Calculated properties

## Br4Cl2Cs2Ru (I4/mmm), neutral V_Ru defect, 36-atom cell
HISS results
total spin magnetic moment of the cell: 6 Bohr magnetons
largest single-site spin moment (m_max): 1.653 Bohr magnetons

## niobium subcarbide (P-3m1), Mn_Nb defect, 1 in 18
MS-PBEl results
mean density of states in a window of roughly ±0.4 eV centred on E_F: 0.451 states/eV per atom
spin polarisation in the vicinity of the Fermi level: -0.04 %
largest single-site spin moment (m_max): 3.096 Bohr magnetons

## Ca2CdI6 (C2/m), nanosheet, 1 layer
HSE06+D3 results
IP: 7.27 eV

## Ba2F6Mg (P-3m1), O_F defect, 1 in 18
PBEsol results
total spin magnetic moment of the cell: 1 Bohr magnetons
largest single-site spin moment (m_max): 0.813 Bohr magnetons